Calculated properties

Q: What does r²SCAN on r²SCAN+rVV10 geometries give for a surface O atom (bonded to 3 Hf, and to Ti of the adsorbate; 1.2 Å below the adsorbate-free surface's top heavy atom) beside intact adsorbed Ti(OiPr)4 on hydroxylated (-111) surface of monoclinic HfO2 with 2.3 terminal and 2.3 bridging OH groups per nm² (surface coverage 0.57 nm⁻²)?
A: The ground-state q_Bader(O) is -1.33 e and the final-state partial charge on O from Bader analysis, including the charge of the core hole is -0.82 e.

Q: What does r²SCAN on r²SCAN+rVV10 geometries give for an O atom (bonded to C, and to Al of the surface) of intact adsorbed hexafluoroacetylacetone (enol) on amorphous Al2O3 with 7.2 F atoms/nm² (surface coverage 0.90 nm⁻²) (remark: one small patch, and a learned potential made the glass; the surface is metastable, as it has a lower form)?
A: The ground-state q_Bader(O) is -1.30 e, the final-state partial charge on O from Bader analysis, including the charge of the core hole is -0.77 e and the core-hole-induced increase in the adsorbate's Bader electron count (overestimates CT) is 0.14.

Q: What does r²SCAN give for Sr on Zr's site next to Ta on Zr's site in monoclinic ZrO2 (P21/c) (charge -1)?
A: The Bader charge of one O atom 1.3 Å from the defect center is -1.25 e, the Bader charge of one O atom 1.4 Å from the defect center is -1.23 e, the Bader charge of one O atom 2.4 Å from the defect center is -1.26 e, the Bader charge on a single O atom at 2.7 Å from the defect centre, the lower of 2 distinct values there is -1.35 e, the Bader charge on a single O atom at 2.7 Å from the defect centre, the higher of 2 distinct values there is -1.28 e and the Bader charge of one O atom 2.9 Å from the defect center is -1.34 e.

Q: What does r²SCAN on r²SCAN+rVV10 geometries give for an O atom (in HIOSb; bonded to H and Sb; accepting an H bond from O, donating an H bond to O) of the adsorbed product of the step O-SbI2* + H2O → O-SbI(OH)* + HI (earlier: SbI3 binds at O-H and loses I as HI) on (101)-oriented α-cristobalite SiO2 with a single-silanol surface concentration of 4.9 × 10¹⁴ cm⁻² (surface coverage 0.61 nm⁻²) (remark: the product may have lower forms; less sure, as electrons probably drifted into a level that the hole pulls down)?
A: The final-state partial charge on O from Bader analysis, including the charge of the core hole is -0.82 e and the core-hole-induced increase in the adsorbate's Bader electron count (overestimates CT) is 0.17.

Task: estimate the r²SCAN result for Si on La's site next to interstitial H in hexagonal La2O3 (P-3m1) (charge -2).
Answer: Bader charge of one O atom 4.1 Å from the defect center -1.36 e, Bader charge of one O atom 4.3 Å from the defect center -1.34 e, Bader charge of one La atom 4.4 Å from the defect center 2.07 e, Bader charge of one La atom 4.5 Å from the defect center 2.07 e, Bader charge of one La atom 4.7 Å from the defect center 2.08 e and Bader charge of one O atom 4.9 Å from the defect center -1.36 e